First-principles data

[HSE06] K2Au2Se3S (Amm2, #38): ΔH_f = -0.63 eV per atom
[PET-OMat-S (machine-learned potential)] Mn2PtGe (P4/mmm): ΔH_f = -0.25 eV per atom
[GGA-PBEsol] MgPd5 (Cmmm): ΔH_f = -0.33 eV per atom
[PET-OMAD-S (machine-learned potential)] Sr2Ir (Fm-3m, #225): ΔH_f = -0.02 eV per atom
[r²SCAN] Ba3CaFe2O9 (P-3m1, #164) (remark: not the ground state): ΔH_f = -2.35 eV per atom
[r²SCAN+D3(BJ)] MgThIBr5 (Cm): ΔH_f = -1.93 eV per atom
[RPA@r²SCAN] CsNa2CuO2 (I4/mmm, #139): ΔH_f = -1.28 eV per atom
[SevenNet-l3i5 (machine-learned potential)] CaLaNi2Si4 (Amm2, #38): ΔH_f = -0.71 eV per atom
[r²SCAN] Ta2NbPt3Al6 (Cmmm, #65): ΔH_f = -0.66 eV per atom
[GGA-PBEsol] K3RbIn2Sb2 (Pm, #6): ΔH_f = -0.31 eV per atom
[rev-vdW-DF2] Zr2TiS3H3Cl3 (Cm): ΔH_f = -1.42 eV per atom
[GGA-PBEsol] Gd3Rb2TlS6 (C2/m, #12): ΔH_f = -1.78 eV per atom
[RPA@r²SCAN] CsKAuP (P21/m): ΔH_f = -0.52 eV per atom
[GGA-PBEsol] MnCd3Se4 (P-42m, #111): ΔH_f = -0.49 eV per atom
[MS2] BaAl3Si (I4mm, #107) (remark: doubtful: it includes the strain energy of another functional's geometry): ΔH_f = -0.28 eV per atom
[HSE06] ScNiCoIn (F-43m, #216): ΔH_f = -0.52 eV per atom
[r²SCAN] MgCuGa (P-62m, #189): ΔH_f = -0.15 eV per atom
[r²SCAN+SOC] Zr3MoCN3 (Amm2, #38): ΔH_f = -1.36 eV per atom
[optB88-vdW] Sr2YAgSe4 (P2/m, #10): ΔH_f = -1.67 eV per atom
[PET-OMat-S (machine-learned potential)] Heusler MgNi2In: ΔH_f = -0.20 eV per atom
[TM] TiCu2Ga (F-43m): ΔH_f = -0.23 eV per atom
[r²SCAN] Cs2CuCl (Cmcm, #63): ΔH_f = -0.93 eV per atom
[HSE06] Y2HfGa5 (I4mm, #107) (remark: doubtful: it includes the strain energy of another functional's geometry): ΔH_f = -0.58 eV per atom
[rSCAN] Ca2MgF6 (I4/mmm, #139) (remark: doubtful: it includes the strain energy of another functional's geometry): ΔH_f = -4.00 eV per atom